DFT results

r²SCAN run on amorphous Ga-Zn-O with Ga:Zn = 2:1, O atom (neighbours Ga at 1.96 Å (which has 4 O), Ga at 2.00 Å (3 O), Ga at 2.11 Å (4 O), Ga at 2.14 Å (5 O); 3.16 Å from the defect) at an O vacancy holding one H (charge 0; as H on metal; the missing O was bonded to 2 Ga and 2 Zn; nearest metals Zn at 1.7 Å, Ga at 2.1 Å, Zn at 2.4 Å, Ga at 2.5 Å and Ga at 3.5 Å) (remark: not checked against measurements; a learned potential made the glass; this form is never the stable one in HSE06) finished: isotropic ¹⁷O hyperfine coupling = -152 MHz, principal ¹⁷O hyperfine value (smallest in size) = -135 MHz, principal ¹⁷O hyperfine value (middle in size) = -136 MHz, principal ¹⁷O hyperfine value (largest in size) = -185 MHz
r²SCAN run on amorphous In-Ga oxide (In:Ga = 2:1), O atom (neighbours In at 2.07 Å (which has 6 O), In at 2.20 Å (6 O), In at 2.24 Å (6 O), In at 2.42 Å (5 O); 2.53 Å from the defect) at an O vacancy (charge +1; the missing O was bonded to 2 In and 1 Ga; nearest metals Ga at 1.9 Å, In at 2.0 Å, In at 2.7 Å, In at 3.3 Å and In at 3.5 Å) (remark: not checked against measurements; a learned potential made the glass; it may ionize in a larger cell; this form is never the stable one in HSE06) finished: isotropic ¹⁷O hyperfine coupling = -56.6 MHz, principal ¹⁷O hyperfine value (smallest in size) = -47.8 MHz, principal ¹⁷O hyperfine value (middle in size) = -48.1 MHz, principal ¹⁷O hyperfine value (largest in size) = -74.0 MHz
LAK on r²SCAN geometries run on a-InGaZnO4 (low density, 5.53 g/cc), O atom (neighbours Zn at 1.85 Å (which has 3 O), Ga at 1.91 Å (4 O), In at 2.21 Å (6 O), In at 2.41 Å (6 O); 2.69 Å from the defect) at interstitial H (charge 0; as H on metal; nearest metals Zn at 1.8 Å, Zn at 1.8 Å, Zn at 2.8 Å, Ga at 3.1 Å and Ga at 3.1 Å) (remark: a learned potential made the glass; the structure isn't a minimum in HSE06; this form is never the stable one in HSE06) finished: isotropic ¹⁷O hyperfine coupling = -17.5 MHz, principal ¹⁷O hyperfine value (smallest in size) = -7.2 MHz, principal ¹⁷O hyperfine value (middle in size) = -7.2 MHz, principal ¹⁷O hyperfine value (largest in size) = -38.1 MHz
HSE06 on r²SCAN geometries run on amorphous In-Ga-O with In:Ga = 1:5, O atom (neighbours Ga at 1.77 Å (which has 3 O), Ga at 1.78 Å (4 O); 2.85 Å from the defect) at an O vacancy holding two H (charge +1; as H2; the missing O was bonded to 1 In and 2 Ga; nearest metals Ga at 1.9 Å, Ga at 2.2 Å, In at 2.4 Å, Ga at 3.3 Å and Ga at 3.6 Å) (remark: not checked against measurements; a learned potential made the glass; this form is never the stable one in HSE06) finished: isotropic ¹⁷O hyperfine coupling = -23.7 MHz, principal ¹⁷O hyperfine value (smallest in size) = -10.2 MHz, principal ¹⁷O hyperfine value (middle in size) = -10.9 MHz, principal ¹⁷O hyperfine value (largest in size) = -49.9 MHz
r²SCAN run on amorphous In-Ga-Zn-O (In:Ga:Zn = 5:1:3), O atom (neighbours In at 2.11 Å (which has 5 O), In at 2.14 Å (6 O), In at 2.15 Å (4 O), In at 2.17 Å (5 O); 2.64 Å from the defect) at an O vacancy (charge +1; the missing O was bonded to 4 In; nearest metals In at 2.0 Å, In at 2.4 Å, In at 2.6 Å, In at 2.6 Å and Zn at 3.3 Å) (remark: not checked against measurements; a learned potential made the glass; it may ionize in a larger cell) finished: isotropic ¹⁷O hyperfine coupling = -84.0 MHz, principal ¹⁷O hyperfine value (smallest in size) = -75.0 MHz, principal ¹⁷O hyperfine value (middle in size) = -75.0 MHz, principal ¹⁷O hyperfine value (largest in size) = -103 MHz
r²SCAN run on amorphous In-Zn oxide (In:Zn = 2:1), O atom (neighbours Zn at 1.86 Å (which has 4 O), Zn at 1.95 Å (4 O), In at 2.19 Å (6 O); 2.4 Å from the defect) at interstitial H (charge 0; as H on metal; nearest metals Zn at 1.7 Å, In at 2.1 Å, Zn at 3.0 Å, Zn at 3.3 Å and In at 3.4 Å) (remark: a learned potential made the glass; the structure isn't a minimum in HSE06; this form is never the stable one in HSE06) finished: isotropic ¹⁷O hyperfine coupling = -42.0 MHz, principal ¹⁷O hyperfine value (smallest in size) = -13.0 MHz, principal ¹⁷O hyperfine value (middle in size) = -13.0 MHz, principal ¹⁷O hyperfine value (largest in size) = -99.0 MHz
LAK on r²SCAN geometries run on amorphous In-Ga-Zn-O (In:Ga:Zn = 2:1:1), O atom (neighbours Ga at 1.84 Å (which has 4 O), In at 2.11 Å (4 O), In at 2.18 Å (5 O); 3.23 Å from the defect) at an O vacancy (charge +1; the missing O was bonded to 4 In; nearest metals In at 1.9 Å, In at 2.3 Å, In at 2.5 Å, In at 2.7 Å and In at 3.6 Å) (remark: not checked against measurements; a learned potential made the glass; this form is never the stable one in HSE06) finished: isotropic ¹⁷O hyperfine coupling = -50.3 MHz, principal ¹⁷O hyperfine value (smallest in size) = -41.1 MHz, principal ¹⁷O hyperfine value (middle in size) = -41.2 MHz, principal ¹⁷O hyperfine value (largest in size) = -68.4 MHz
LAK on r²SCAN geometries run on amorphous Ga-Zn-O with Ga:Zn = 1:1, O atom (neighbours Ga at 1.84 Å (which has 4 O), Ga at 1.87 Å (4 O), Zn at 1.98 Å (3 O); 3.26 Å from the defect) at an O vacancy (charge +1; the missing O was bonded to 1 Ga and 2 Zn; nearest metals Zn at 1.6 Å, Zn at 2.0 Å, Ga at 2.8 Å, Ga at 3.2 Å and Ga at 3.4 Å) (remark: not checked against measurements; a learned potential made the glass; this form is never the stable one in HSE06) finished: isotropic ¹⁷O hyperfine coupling = -41.2 MHz, principal ¹⁷O hyperfine value (smallest in size) = -33.7 MHz, principal ¹⁷O hyperfine value (middle in size) = -34.1 MHz, principal ¹⁷O hyperfine value (largest in size) = -55.9 MHz
LAK on r²SCAN geometries run on amorphous In-Ga-O with In:Ga = 1:2, O atom (neighbours Ga at 1.82 Å (which has 4 O), Ga at 1.98 Å (5 O), In at 2.11 Å (5 O); 2.43 Å from the defect) at an O vacancy (charge +1; the missing O was bonded to 1 In and 2 Ga; nearest metals Ga at 1.8 Å, Ga at 2.0 Å, In at 2.3 Å, In at 3.3 Å and Ga at 3.5 Å) (remark: not checked against measurements; a learned potential made the glass; it may ionize in a larger cell; this form is never the stable one in HSE06) finished: isotropic ¹⁷O hyperfine coupling = -80.7 MHz, principal ¹⁷O hyperfine value (smallest in size) = -71.7 MHz, principal ¹⁷O hyperfine value (middle in size) = -72.6 MHz, principal ¹⁷O hyperfine value (largest in size) = -97.9 MHz
r²SCAN run on amorphous In-Ga-Zn-O (In:Ga:Zn = 1:1:2), O atom (neighbours Ga at 1.83 Å (which has 3 O), Zn at 1.95 Å (4 O), Zn at 1.97 Å (4 O); 2.77 Å from the defect) at an O vacancy (charge +1; the missing O was bonded to 1 In, 1 Ga and 2 Zn; nearest metals Ga at 1.9 Å, Zn at 1.9 Å, In at 2.1 Å, Zn at 2.4 Å and In at 3.3 Å) (remark: not checked against measurements; a learned potential made the glass; it may ionize in a larger cell; this form is never the stable one in HSE06) finished: isotropic ¹⁷O hyperfine coupling = -48.7 MHz, principal ¹⁷O hyperfine value (smallest in size) = -37.0 MHz, principal ¹⁷O hyperfine value (middle in size) = -37.2 MHz, principal ¹⁷O hyperfine value (largest in size) = -71.8 MHz
LAK on r²SCAN geometries run on amorphous In-Ga-Zn-O (In:Ga:Zn = 1:2:1), O atom (neighbours Ga at 1.94 Å (which has 5 O), Zn at 2.02 Å (4 O), Ga at 2.03 Å (4 O), In at 2.31 Å (4 O); 1.83 Å from the defect) at an O vacancy holding one H (charge 0; as H on metal; the missing O was bonded to 1 In and 2 Ga; nearest metals In at 1.5 Å, Ga at 1.8 Å, Zn at 2.3 Å, Ga at 2.8 Å and Zn at 3.7 Å) (remark: not checked against measurements; a learned potential made the glass; this form is never the stable one in HSE06) finished: isotropic ¹⁷O hyperfine coupling = -45.6 MHz, principal ¹⁷O hyperfine value (smallest in size) = -32.9 MHz, principal ¹⁷O hyperfine value (middle in size) = -33.1 MHz, principal ¹⁷O hyperfine value (largest in size) = -70.9 MHz
HSE06 on r²SCAN geometries run on amorphous In-Zn-O with In:Zn = 5:1, O atom (neighbours Zn at 2.05 Å (which has 5 O), In at 2.17 Å (4 O), In at 2.22 Å (4 O), In at 2.23 Å (5 O); 1.99 Å from the defect) at an O vacancy (charge +1; the missing O was bonded to 2 In and 1 Zn; nearest metals In at 1.6 Å, Zn at 2.1 Å, In at 2.5 Å, In at 2.6 Å and Zn at 2.7 Å) (remark: not checked against measurements; a learned potential made the glass; it may ionize in a larger cell; this form is never the stable one in HSE06) finished: isotropic ¹⁷O hyperfine coupling = -96.0 MHz, principal ¹⁷O hyperfine value (smallest in size) = -78.0 MHz, principal ¹⁷O hyperfine value (middle in size) = -80.0 MHz, principal ¹⁷O hyperfine value (largest in size) = -130 MHz
HSE06 on r²SCAN geometries run on amorphous In-Ga-Zn-O (In:Ga:Zn = 1:3:6), O atom (neighbours Ga at 1.86 Å (which has 4 O), Zn at 2.03 Å (4 O), Zn at 2.06 Å (4 O), Zn at 2.12 Å (4 O); 2.32 Å from the defect) at interstitial H (charge 0; as H on metal; nearest metals Zn at 1.8 Å, Zn at 1.8 Å, Zn at 2.1 Å, Zn at 2.4 Å and Ga at 3.0 Å) (remark: a learned potential made the glass; the structure isn't a minimum in HSE06; this form is never the stable one in HSE06) finished: isotropic ¹⁷O hyperfine coupling = -35.3 MHz, principal ¹⁷O hyperfine value (smallest in size) = -16.2 MHz, principal ¹⁷O hyperfine value (middle in size) = -16.5 MHz, principal ¹⁷O hyperfine value (largest in size) = -73.3 MHz
LAK on r²SCAN geometries run on amorphous In-Ga-Zn oxide (In:Ga:Zn = 1:4:1), O atom (neighbours Ga at 1.87 Å (which has 4 O), Ga at 1.90 Å (3 O), In at 2.17 Å (6 O); 3.35 Å from the defect) at an O vacancy holding one H (charge 0; as H on metal; the missing O was bonded to 2 Ga and 1 Zn; nearest metals Ga at 1.7 Å, Ga at 2.0 Å, Zn at 2.2 Å, Ga at 3.3 Å and Ga at 3.3 Å) (remark: not checked against measurements; a learned potential made the glass; it may ionize in a larger cell; this form is never the stable one in HSE06) finished: isotropic ¹⁷O hyperfine coupling = -100 MHz, principal ¹⁷O hyperfine value (smallest in size) = -87.0 MHz, principal ¹⁷O hyperfine value (middle in size) = -87.0 MHz, principal ¹⁷O hyperfine value (largest in size) = -125 MHz
LAK on r²SCAN geometries run on amorphous Ga-Zn-O with Ga:Zn = 5:1, O atom (neighbours Ga at 1.86 Å (which has 4 O), Ga at 1.93 Å (4 O), Zn at 2.11 Å (4 O); 2.71 Å from the defect) at an O vacancy (charge +1; the missing O was bonded to 3 Ga; nearest metals Ga at 1.9 Å, Ga at 2.1 Å, Ga at 2.2 Å, Zn at 2.9 Å and Ga at 3.0 Å) (remark: not checked against measurements; a learned potential made the glass; it may ionize in a larger cell; this form is never the stable one in HSE06) finished: isotropic ¹⁷O hyperfine coupling = -139 MHz, principal ¹⁷O hyperfine value (smallest in size) = -130 MHz, principal ¹⁷O hyperfine value (middle in size) = -130 MHz, principal ¹⁷O hyperfine value (largest in size) = -156 MHz
HSE06 on r²SCAN geometries run on amorphous In-Ga-Zn-O (In:Ga:Zn = 10:1:1), O atom (neighbours In at 2.16 Å (which has 5 O), In at 2.17 Å (4 O), In at 2.20 Å (5 O), In at 2.28 Å (6 O); 2.92 Å from the defect) at an O vacancy (charge +1; the missing O was bonded to 3 In; nearest metals In at 2.0 Å, In at 2.2 Å, In at 2.3 Å, In at 3.1 Å and In at 3.6 Å) (remark: not checked against measurements; a learned potential made the glass; it may ionize in a larger cell; this form is never the stable one in HSE06) finished: isotropic ¹⁷O hyperfine coupling = -65.3 MHz, principal ¹⁷O hyperfine value (smallest in size) = -56.1 MHz, principal ¹⁷O hyperfine value (middle in size) = -56.3 MHz, principal ¹⁷O hyperfine value (largest in size) = -83.6 MHz
LAK on r²SCAN geometries run on amorphous Ga-Zn-O with Ga:Zn = 1:5, O atom (neighbours Ga at 1.87 Å (which has 3 O), Zn at 1.92 Å (4 O), Zn at 2.06 Å (4 O), Zn at 2.19 Å (4 O); 2.81 Å from the defect) at an O vacancy (charge +1; the missing O was bonded to 2 Ga and 1 Zn; nearest metals Ga at 1.6 Å, Zn at 2.0 Å, Ga at 2.9 Å, Zn at 3.0 Å and Ga at 3.4 Å) (remark: not checked against measurements; a learned potential made the glass; this form is never the stable one in HSE06) finished: isotropic ¹⁷O hyperfine coupling = -60.5 MHz, principal ¹⁷O hyperfine value (smallest in size) = -48.0 MHz, principal ¹⁷O hyperfine value (middle in size) = -48.2 MHz, principal ¹⁷O hyperfine value (largest in size) = -85.2 MHz
HSE06 on r²SCAN geometries run on amorphous Ga2O3, O atom (neighbours Ga at 1.79 Å (which has 4 O), Ga at 1.86 Å (3 O), Ga at 1.89 Å (4 O); 2.98 Å from the defect) at an O vacancy (charge +1; the missing O was bonded to 3 Ga; nearest metals Ga at 1.8 Å, Ga at 2.1 Å, Ga at 3.0 Å, Ga at 3.2 Å and Ga at 3.3 Å) (remark: not checked against measurements; a learned potential made the glass; this form is never the stable one in HSE06) finished: isotropic ¹⁷O hyperfine coupling = -43.7 MHz, principal ¹⁷O hyperfine value (smallest in size) = -35.7 MHz, principal ¹⁷O hyperfine value (middle in size) = -36.2 MHz, principal ¹⁷O hyperfine value (largest in size) = -59.4 MHz
HSE06 on r²SCAN geometries run on amorphous In-Ga-Zn oxide (In:Ga:Zn = 1:1:4), O atom (neighbours Zn at 2.00 Å (which has 4 O), Zn at 2.00 Å (4 O), Zn at 2.06 Å (4 O), In at 2.25 Å (5 O); 2.62 Å from the defect) at interstitial H (charge 0; as H on metal; nearest metals Zn at 1.8 Å, Zn at 1.9 Å, Zn at 2.9 Å, Zn at 2.9 Å and Ga at 3.2 Å) (remark: a learned potential made the glass; this form is never the stable one in HSE06) finished: isotropic ¹⁷O hyperfine coupling = -22.2 MHz, principal ¹⁷O hyperfine value (smallest in size) = -13.6 MHz, principal ¹⁷O hyperfine value (middle in size) = -13.9 MHz, principal ¹⁷O hyperfine value (largest in size) = -39.2 MHz
LAK on r²SCAN geometries run on amorphous In-Ga oxide (In:Ga = 3:1), O atom (neighbours Ga at 1.81 Å (which has 3 O), Ga at 1.90 Å (5 O), In at 2.28 Å (6 O); 2.92 Å from the defect) at an O vacancy (charge +1; the missing O was bonded to 2 In and 1 Ga; nearest metals Ga at 2.0 Å, In at 2.3 Å, In at 2.4 Å, Ga at 2.9 Å and In at 3.5 Å) (remark: not checked against measurements; a learned potential made the glass; it may ionize in a larger cell; this form is never the stable one in HSE06) finished: isotropic ¹⁷O hyperfine coupling = -39.8 MHz, principal ¹⁷O hyperfine value (smallest in size) = -33.5 MHz, principal ¹⁷O hyperfine value (middle in size) = -33.9 MHz, principal ¹⁷O hyperfine value (largest in size) = -51.9 MHz
r²SCAN run on amorphous Ga-Zn oxide (Ga:Zn = 1:2), O atom (neighbours Ga at 1.86 Å (which has 4 O), Zn at 1.96 Å (4 O), Zn at 1.97 Å (4 O), Zn at 2.49 Å (5 O); 2.42 Å from the defect) at an O vacancy (charge +1; the missing O was bonded to 2 Ga and 1 Zn; nearest metals Zn at 1.8 Å, Ga at 1.9 Å, Ga at 2.3 Å, Zn at 2.8 Å and Ga at 3.4 Å) (remark: not checked against measurements; a learned potential made the glass; it may ionize in a larger cell; this form is never the stable one in HSE06) finished: isotropic ¹⁷O hyperfine coupling = -97.0 MHz, principal ¹⁷O hyperfine value (smallest in size) = -81.0 MHz, principal ¹⁷O hyperfine value (middle in size) = -81.0 MHz, principal ¹⁷O hyperfine value (largest in size) = -130 MHz
r²SCAN run on amorphous In-Ga-O with In:Ga = 1:1, O atom (neighbours Ga at 1.84 Å (which has 4 O), In at 2.06 Å (4 O), In at 2.27 Å (6 O); H at 2.05 Å; 2.05 Å from the defect) at interstitial H (charge 0; as H on metal; nearest metals In at 1.9 Å, Ga at 2.3 Å, In at 2.5 Å, Ga at 2.9 Å and In at 3.1 Å) (remark: a learned potential made the glass; the structure isn't a minimum in HSE06; this form is never the stable one in HSE06) finished: isotropic ¹⁷O hyperfine coupling = -33.9 MHz, principal ¹⁷O hyperfine value (smallest in size) = -8.0 MHz, principal ¹⁷O hyperfine value (middle in size) = -9.0 MHz, principal ¹⁷O hyperfine value (largest in size) = -84.7 MHz
r²SCAN run on amorphous In-Zn-O with In:Zn = 1:2, O atom (neighbours Zn at 1.94 Å (which has 5 O), In at 2.06 Å (5 O), In at 2.17 Å (4 O), Zn at 2.29 Å (5 O); 3.17 Å from the defect) at an O vacancy (charge +1; the missing O was bonded to 2 In and 2 Zn; nearest metals In at 1.7 Å, Zn at 2.2 Å, Zn at 2.5 Å, In at 2.6 Å and Zn at 2.9 Å) (remark: not checked against measurements; a learned potential made the glass; it may ionize in a larger cell; this form is never the stable one in HSE06) finished: isotropic ¹⁷O hyperfine coupling = -42.3 MHz, principal ¹⁷O hyperfine value (smallest in size) = -26.8 MHz, principal ¹⁷O hyperfine value (middle in size) = -27.1 MHz, principal ¹⁷O hyperfine value (largest in size) = -73.2 MHz
r²SCAN run on amorphous In-Ga-Zn-O (In:Ga:Zn = 2:1:3), O atom (neighbours Zn at 2.05 Å (which has 5 O), Zn at 2.08 Å (4 O), In at 2.16 Å (5 O), In at 2.16 Å (5 O); 3.47 Å from the defect) at an O vacancy (charge +1; the missing O was bonded to 2 In and 2 Zn; nearest metals In at 1.8 Å, Zn at 1.8 Å, Zn at 2.4 Å, In at 2.4 Å and Zn at 3.7 Å) (remark: not checked against measurements; a learned potential made the glass; it may ionize in a larger cell; this form is never the stable one in HSE06) finished: isotropic ¹⁷O hyperfine coupling = -41.4 MHz, principal ¹⁷O hyperfine value (smallest in size) = -31.7 MHz, principal ¹⁷O hyperfine value (middle in size) = -31.9 MHz, principal ¹⁷O hyperfine value (largest in size) = -60.7 MHz